First-principles data

gaseous ScCp2(SiMe3) / PBE0-D3(BJ) / μ: 3.07 D / ε_HOMO: -5.26 eV / calculated HOMO/LUMO gap, ΔEH-L: 3.71 eV / zero point energy: 733.4 kJ mol⁻¹ / standard entropy S° at 298 K: 568 J/(mol K) / strongest infrared absorption peak, harmonic wavenumber: 811 1/cm
Li + Ni system (two neutral atoms in free space), lowest state found, a positive value means Ni is the positive end of the dipole / scalar-relativistic r²SCAN / net electric dipole at a pair distance of 1.3 Å: -2.44 D / net electric dipole at a pair distance of 1.4 Å: -3.31 D / net electric dipole at a pair distance of 1.5 Å: -3.32 D / net electric dipole at a pair distance of 1.6 Å: -3.38 D / net electric dipole at a pair distance of 1.8 Å: -3.62 D
gaseous Ir(cod)(C5H6B) (C5H6B has SMILES B1C=CC=C[CH-]1), from the crystal with space group P21/c, 4 formula units per primitive cell, hypothetical packing copied from the Rh analogue, an ordered model of a disordered crystal / rev-vdW-DF2 / molecular dipole moment: 2.84 D / average Ir–B bond length: 2.416 Å / average Ir–C bond length: 2.216 Å
gaseous AgCl(PH3) / PBE0-D3(BJ) / μ: 8.38 D / ε_HOMO: -7.16 eV / calculated HOMO/LUMO gap, ΔEH-L: 6.00 eV / zero point energy: 73.4 kJ mol⁻¹ / standard entropy S° at 298 K: 317 J/(mol K) / strongest infrared absorption peak, harmonic wavenumber: 996 1/cm
gaseous SnH(N(CH3)2)3 / ωB97X-D3(BJ) / molecular dipole moment: 0.48 D
an isolated pair of neutral In and W atoms, lowest electronic state found, positive if the W end is positive / scalar-relativistic r²SCAN / net electric dipole at a pair distance of 0.9 Å: 4.38 D / net electric dipole at a pair distance of 1 Å: 0.45 D / net electric dipole at a pair distance of 1.1 Å: 0.85 D / net electric dipole at a pair distance of 1.2 Å: 1.01 D / net electric dipole at a pair distance of 1.3 Å: 2.32 D / net electric dipole at a pair distance of 1.4 Å: 3.15 D
Ca + Ta system (two neutral atoms in free space), lowest state found, a positive value means Ta is the positive end of the dipole / scalar-relativistic r²SCAN / net electric dipole at a pair distance of 0.3 Å: 0.07 D / net electric dipole at a pair distance of 0.35 Å: -1.85 D / net electric dipole at a pair distance of 0.4 Å: -0.95 D / net electric dipole at a pair distance of 0.45 Å: -1.14 D / net electric dipole at a pair distance of 0.5 Å: -1.33 D / net electric dipole at a pair distance of 0.6 Å: -1.23 D
Pd + Sn system (two neutral atoms in free space), lowest state found, a positive value means Sn is the positive end of the dipole / scalar-relativistic r²SCAN / net electric dipole at a pair distance of 0.35 Å: -1.44 D / net electric dipole at a pair distance of 0.4 Å: -2.03 D / net electric dipole at a pair distance of 0.45 Å: -2.11 D / net electric dipole at a pair distance of 0.5 Å: -1.06 D / net electric dipole at a pair distance of 0.6 Å: 1.54 D / net electric dipole at a pair distance of 0.7 Å: 1.16 D